{"compound": "ordered Ba0.5Sr0.5Ru2GeAs0.5P0.5", "space_group": "Amm2", "method": "PBEsol", "formation energy [eV per atom]": -0.66}